zinc blende cadmium telluride, Brᵢ migration, singly positive
functional: HSE06
remark: this method missed its lab check
barrier to long-range migration in 3D: 0.54 eV

bcc tantalum in Im3̄m, Bᵢ migration
functional: r2SCAN
E_mig for 3D diffusion: 1.05 eV

diamond-cubic germanium, interstitial vanadium diffusion, doubly positive, unpaired electrons: 3
functional: r2SCAN
barrier to long-range migration in 3D: 1.01 eV

zinc blende ZnSe in F4̄3m, Zrᵢ migration, singly positive, unpaired electrons: 3
functional: r2SCAN
remark: The search reached its limit of time before it had tried every likely hop, so a lower path is likelier than usual; If the spin changes on the way, to 1 unpaired electrons, the barrier in r2SCAN could be as low as 0.78 eV
E_mig for 3D diffusion: 1.61 eV